First-principles data

With GGA-PBEsol, we obtain for GeSi5 (space group P3m1) (-0.75% biaxial strain in the (0001) plane) an energy relative to the unstrained cell of 1.534 meV/atom and a mean in-plane stress, positive in tension of -1.619 GPa.
With EAM (force field), we obtain for Al2PdPt3Zr2 (space group P3m1) (remark: doubtful: it relaxed to a cell whose proportions differ from the given one's by over 8%) an elastic constant C11 of 135.2 GPa, an elastic constant C12 of 137.4 GPa, an elastic constant C13 of 102.6 GPa, an elastic constant C33 of 204.2 GPa and an elastic constant C44 of 15.38 GPa.
Calculations on Li2ThGeSe2S2 (space group P2/m) with LDA yield a bulk modulus of 49 GPa.
With HSE06, we obtain for In2IrRh (space group P4/mmm) a calculated band gap of 0.00 eV.
Calculations on NbTa2 (space group Fd-3m) (on the lattice of ZrTa2) with GGA-PBEsol yield a density of states within about 0.2 eV of the Fermi level of 1.380 states/eV per atom, a Drude plasma energy (mean over directions) of 3.446 eV and a resistivity times mean free path, ρλ (mean over directions) of 10.77 10⁻¹⁶ Ω m².
Calculations on AgPdZr (space group I4mm) with HISS yield a density of states within about 0.4 eV of the Fermi level of 0.303 states/eV per atom.
With r²SCAN, we obtain for chalcopyrite AgAlTe2 (+1.6% biaxial strain in the (110) plane, other dimensions held) an energy relative to the unstrained cell of 5.078 meV/atom and a mean in-plane stress, positive in tension of 1.598 GPa.
With GGA-PBEsol, we obtain for MgSeTe3Zn3 (space group Pmm2) a lowest optical phonon at the zone centre (negative if imaginary) of 46.08 cm⁻¹.
Calculations on RbMgTlF4 (space group I4mm) (+2.4% biaxial strain in the (001) plane) with HSE06 yield a calculated smallest direct gap of 5.521 eV.
With r²SCAN, we obtain for MgO3Zn2 (space group P3m1) (at 10 GPa) a volume of 11.1 Å³/atom.
With optB88-vdW, we obtain for LiHg2TlSe2S2 (space group C2) a transverse speed of sound in a polycrystal of 1.352 km/s and an elastic Debye temperature of 150.0 K.
With HSEsol, we obtain for AsISn2 (space group R-3m) a calculated band gap of 0.00 eV.
Calculations on MnFeAl2 (space group P4/mmm) with MN12-SX yield a density of states within about 0.2 eV of the Fermi level of 0.293 states/eV per atom, a spin polarisation near the Fermi level of -21.38 % and a largest spin moment on one atom of 3.262 μB.
With r²SCAN, we obtain for Cu4NiTa (space group F-43m) a volume of 12.3 Å³/atom.
With G0W0+BSE, we obtain for GeTiO4 (space group Cc) a binding energy of the lowest direct exciton of 2.088 eV and a refractive index at 589 nm with excitons of 1.713.
Calculations on BCo3Hf (space group Pm-3m) with MS2 yield a formation energy of -0.37 eV/atom.